PBEsol gives the orthorhombic PdRb₂F₃Br (110) surface (Amm2) (3.6 Å slab) (remark: doubtful: the cells may differ in a second way, such as a distortion that only some of them made, so their differences needn't come from the stated change) an ionization energy of 5.07 eV.
LDA gives the orthorhombic Ni₅Fe (010) surface (Cmmm) (20.8 Å slab) a work function Φ of 4.66 eV.
HSE06 predicts that monoclinic ordered Sn₀.₇₅Ge₀.₂₅C (Cm) (remark: doubtful) has a calculated band gap of 0.52 eV.
HSE06 gives the hexagonal ordered LaCuGe₀.₅Sn₀.₅ (112̄0) surface (P6̄m2) (4.4 Å slab) (remark: doubtful) a calculated band gap of 0.53 eV.
r2SCAN+SOC gives hexagonal Ga₂Pd₃Ba (P6/mmm) a DOS within ~0.4 eV of EF of 0.299 states/eV per atom.
r2SCAN predicts that the (100) surface of CuSn2GaO4 (C2/m) (5.6 Å film) has an EA of 2.51 eV.
r2SCAN+rVV10 predicts that the rhombohedral AgYOSe (112̄0) surface (R3̄m) (5.9 Å slab) (remark: doubtful: the cells may differ in a second way, such as a distortion that only some of them made, so their differences needn't come from the stated change) has a γ_surf of 0.89 J/m^2.
PET-OMat-S (machine-learned potential) predicts that the tetragonal ordered Sc₀.₂₅In₀.₅Al₀.₂₅N (100) surface (I4̄) (7.2 Å slab) has a γ_surf of 2.51 J/m^2.
r2SCAN gives trigonal PtTi₂Se₆ (P3̄1m) (remark: doubtful: the gap is so narrow that the bands may be inverted) an effective mass of electrons of 1.14 m_0.
PBEsol predicts that triclinic ReMg₇P₄N₁₂ (P1) (long dopant–dopant distance) has a calculated widest DOS gap near the Fermi level EF of 0.469 eV and a calculated energy gap between occupied and unoccupied states of 0.469 eV.
PET-OMat-S (machine-learned potential) gives neutral interstitial Y in hexagonal ScYCSe (P6₃mc) (32-atom supercell, elemental reference states) a formation energy E_f of 4.97 eV.
PET-OMAD-S (machine-learned potential) predicts that hexagonal GaPdMg (P6̄2m) (remark: without LO-TO splitting) has a top zone-centre optical mode of 266 cm-1.